Calculated properties

## SrTe (P63/mmc), (10-10) surface, 4.0 Å film
DFT-LDA results
remark: doubtful: it includes the strain energy of another functional's geometry
surface energy: 0.46 J/m2

## Nb₈As₃P₅ (Amm2, #38), silicon incorporated on the phosphorus sublattice (site 4 of 4), 1/10 substitution
HSE06 hybrid DFT results
theoretical E_LUMO − E_HOMO: 0.000 eV

## TaMoN (Cm, #8)
DFT-LDA results
electronic density of states near the Fermi level (within about 0.2 eV): 0.609 states/eV per atom
average band velocity magnitude at EF: 3.685 10⁵ m/s

## YCuP (P6̄m2, #187)
WC results
electronic density of states near the Fermi level (within about 0.2 eV): 0.481 states/eV per atom
average band velocity magnitude at EF: 4.496 10⁵ m/s

## hexagonal GeSb₄Te₇, magnesium incorporated on the antimony sublattice (site 1 of 2), 1/16 substitution
r2SCAN+SOC results
remark: doubtful: it includes the strain energy of another functional's geometry
substitutional energy: -1.55 eV

## SrAuAg (P-6m2), (11-20) surface, 11.8 Å film
HSE06 hybrid DFT results
WF: 3.25 eV

## ZrAg₅ (C2/m, #12), (110) surface, 11.0 Å slab
optB88-vdW results
WF: 4.14 eV

## Pd13Si2 (P-1)
r2SCAN+SOC results
electronic density of states near the Fermi level (within about 0.4 eV): 0.763 states/eV per atom

## ZrSnPt2S8 (P-3m1), neutral S vacancy (site 4 of 4), 36-atom cell, from the pure elements
HSE06+D3(BJ) results
remark: doubtful: it includes the strain energy of another functional's geometry
ΔEf: 2.71 eV

## RhPd₈ (I4/mmm, #139)
HSE06 hybrid DFT results
electronic density of states near the Fermi level (within about 0.4 eV): 1.284 states/eV per atom

## ThFe2Ge2 (I4/mmm), (101) surface, 3.8 Å film
DFT (PBEsol) results
electronic density of states near the Fermi level (within about 0.2 eV): 0.895 states/eV per atom
spin polarization near the Fermi level: -33.76 %
largest single-site spin moment (m_max): 0.507 μB

## AsOF (P2₁, #4), neutral interstitial hydrogen atom, pure-element reservoirs, 36-atom supercell
rVV10 results
ΔEf: 1.03 eV

## La₂Ir₂Ni (Immm, #71), (100) surface, 4.3 Å slab
r2SCAN meta-GGA results
surface energy: 1.22 J/m2

## K2MgH3F (Immm)
HSE06 hybrid DFT results
CBM effective mass: 0.53 m_e

## Ti₄GeSb₇ (Pm, #6), neutral vacancy on the titanium sublattice (site 4 of 4), pure-element reservoirs, 24-atom supercell
MACE-MPA-0 (machine-learned potential) results
ΔEf: 1.95 eV

## CdHg2Zn2Te5 (C2), (100) surface, 20.0 Å film
HSE06 hybrid DFT results
electron affinity: 4.34 eV